Simulation summary

When Pd₄CaP₃ (P4/mmm) is calculated with r2SCAN, the mean Bader atomic volume of calcium is 12.6 Å³, the mean Bader atomic volume of palladium is 17.0 Å³ and the mean Bader atomic volume of phosphorus is 16.2 Å³. We ran r2SCAN on Ga₃FeHf₄ (Pmm2) and found that its mean Bader atomic volume of hafnium is 15.9 Å³, its mean Bader atomic volume of iron is 19.1 Å³ and its mean Bader atomic volume of gallium is 20.5 Å³. We ran r2SCAN on CrNiN₂ (I4̄2d) and found that its mean Bader atomic volume of nickel is 10.1 Å³, its mean Bader atomic volume of chromium is 8.2 Å³ and its mean Bader atomic volume of nitrogen is 11.4 Å³. When C20H18S2 (Cmc21) is calculated with r2SCAN+rVV10, the mean Bader atomic volume of carbon is 11.0 Å³, the mean Bader atomic volume of hydrogen is 6.4 Å³ and the mean Bader atomic volume of sulfur is 25.3 Å³. We ran r2SCAN on Cr₅GaS₈ (Cm) and found that its mean Bader atomic volume of gallium is 24.6 Å³, its mean Bader atomic volume of chromium is 9.5 Å³ and its mean Bader atomic volume of sulfur is 23.0 Å³. We ran r2SCAN+rVV10 on La5AuS4 (C2/m) and found that its mean Bader atomic volume of lanthanum is 22.7 Å³, its mean Bader atomic volume of gold is 35.5 Å³ and its mean Bader atomic volume of sulfur is 28.3 Å³. When SnTl₂Cs₂Br₆ (C2/m) is calculated with r2SCAN+rVV10, the mean Bader atomic volume of cesium is 39.0 Å³, the mean Bader atomic volume of thallium is 33.9 Å³, the mean Bader atomic volume of tin is 23.8 Å³ and the mean Bader atomic volume of bromine is 41.2 Å³. When Ni2VSn (C2/m) is calculated with r2SCAN, the mean Bader atomic volume of nickel is 13.4 Å³, the mean Bader atomic volume of vanadium is 10.6 Å³ and the mean Bader atomic volume of tin is 17.1 Å³. We ran r2SCAN on Al₁₀Fe₂Hf (Cmcm) and found that its mean Bader atomic volume of hafnium is 16.2 Å³, its mean Bader atomic volume of iron is 30.7 Å³ and its mean Bader atomic volume of aluminum is 11.3 Å³. We ran r2SCAN on Ag3Sb3O6(PO4)2 (P21/c) and found that its mean Bader atomic volume of silver is 18.2 Å³, its mean Bader atomic volume of antimony is 8.8 Å³, its mean Bader atomic volume of phosphorus is 2.8 Å³ and its mean Bader atomic volume of oxygen is 13.4 Å³. We ran r2SCAN on AlGaLa₂O₆ (C2/m) and found that its mean Bader atomic volume of lanthanum is 16.9 Å³, its mean Bader atomic volume of gallium is 6.5 Å³, its mean Bader atomic volume of aluminum is 3.1 Å³ and its mean Bader atomic volume of oxygen is 11.7 Å³. We ran r2SCAN+rVV10 on Na₄FrI₅ (C2/m) and found that its mean Bader atomic volume of francium is 45.2 Å³, its mean Bader atomic volume of sodium is 10.7 Å³ and its mean Bader atomic volume of iodine is 58.6 Å³. We ran r2SCAN on Pd₃Ag₃Se₈ (R3̄m) and found that its mean Bader atomic volume of silver is 21.6 Å³, its mean Bader atomic volume of palladium is 16.0 Å³ and its mean Bader atomic volume of selenium is 25.5 Å³. We ran r2SCAN+rVV10 on WBa₄N₄Cl₂ (P2₁/m) and found that its mean Bader atomic volume of barium is 26.8 Å³, its mean Bader atomic volume of tungsten is 12.1 Å³, its mean Bader atomic volume of nitrogen is 18.7 Å³ and its mean Bader atomic volume of chlorine is 36.3 Å³. When IrTb₆I₁₀ (P1̄) is calculated with r2SCAN+rVV10, the mean Bader atomic volume of terbium is 18.6 Å³, the mean Bader atomic volume of iridium is 37.6 Å³ and the mean Bader atomic volume of iodine is 47.4 Å³. We ran r2SCAN on Ag2In6Sn (C2/m) and found that its mean Bader atomic volume of silver is 21.7 Å³, its mean Bader atomic volume of indium is 26.2 Å³ and its mean Bader atomic volume of tin is 31.2 Å³.